Ti2Pd3 [Cmcm, no. 63] by DFT-PBEsol -> DOS within ~0.4 eV of EF 0.895 states/eV per atom
Ni, Pd_Ni center, 1-in-27 replacement by RPBE -> DOS within ~0.4 eV of EF 1.508 states/eV per atom, spin polarisation in the vicinity of the Fermi level -70.46 %, total magnetic moment per cell 17.41 μ_B, largest local magnetic moment (spin contribution) 0.678 μ_B